Simulation summary

At the DFT-PBE level, the As_S defect (next to 1 Sn and 2 Ti) in a sheet of SnTiS4 (in-plane εxx = εyy = -3%, 1/24 substitution) shows a unit-cell parameter a of 3.446 Å, a b of 6.117 Å, a z_max − z_min of the atomic positions of 3.530 Å, an average distance from the impurity site to the 3 nearest atoms of 2.535 Å and a ΔA_atom/A_atom of 0.000 %.
At the DFT-PBE level, the Al_Ge defect in NiMnGe in #194 (-2% biaxial strain in the (0001) plane (indexed on the ordered cell), 25% Al doping) shows a unit-cell parameter a of 4.003 Å, a c of 5.319 Å, an average distance from the impurity site to the 3 nearest atoms of 2.311 Å and a ΔV_atom/V_atom of -0.004 %.
At the DFT-PBE level, the S_N defect (site 2 of 2) in δ3-MoN (1 out of 16) shows a unit-cell parameter a of 5.791 Å, a c of 5.721 Å, an average distance from the impurity site to the 6 nearest atoms of 2.369 Å and a ΔV_atom/V_atom of 2.760 %.
At the DFT-PBE level, the N_Ge defect in hexagonal-diamond Ge in #194 (2.78% N doping, -2% biaxial strain in the (0001) plane) shows a unit-cell parameter a of 3.983 Å, a c of 6.635 Å, an average distance from the impurity site to the 4 nearest atoms of 2.127 Å and a ΔV_atom/V_atom of -1.547 %.
At the DFT-PBE level, Ta2AsP in #44 shows a unit-cell parameter a of 3.379 Å, a b of 3.420 Å, a c of 11.60 Å, a ρ of 11.59 g/cc, an average nearest-neighbor distance ⟨dNN⟩ of 2.560 Å and a shortest interatomic distance of 2.530 Å.
According to PBE+D3(BJ), Hf3ZrSe8 in P2/m has a unit-cell parameter a of 6.068 Å, a b of 3.726 Å, a c of 12.88 Å, a ρ of 7.175 g/cc, an average nearest-neighbor distance ⟨dNN⟩ of 2.670 Å and a conventional-cell β of 90.05 °.
According to DFT-PBEsol, the N_O defect (next to 2 Ta) in NbTaK2O6 in #123 (1 out of 18) has a unit-cell parameter a of 4.001 Å, a c of 7.985 Å, an average distance from the impurity site to the 2 nearest atoms of 2.011 Å and a ΔV_atom/V_atom of 0.761 %.
According to DFT-PBEsol, tetragonal RuSrO3 in #140 has a unit-cell parameter a of 5.482 Å, a c of 7.904 Å, a ρ of 6.620 g/cc, an average nearest-neighbor distance ⟨dNN⟩ of 2.084 Å and a Sr–neighbour distance averaged over the 12 closest atoms of 2.767 Å. Measurements on RuSrO3 (orthorhombic, Pnma) find a density of 6.484 g/cm³.